Calculated properties

Ru (0001), bare, reaction HfCl4 → HfCl3* + Cl* at a full inhibitor layer of 1,2,4-triazole (bound by triazole → C2H3N3*; 3.8 per nm²), 1.57 nm² cell by r2SCAN+rVV10 (remark: an unconfirmed saddle; the inhibitors move aside, over an unknown barrier) → atoms-in-molecules (AIM) charge of the reacting Ru atom at the transition state 0.14 e, atoms-in-molecules (AIM) charge of the reacting Hf atom at the transition state 2.48 e, atoms-in-molecules (AIM) charge of the reacting Cl atom at the transition state -0.58 e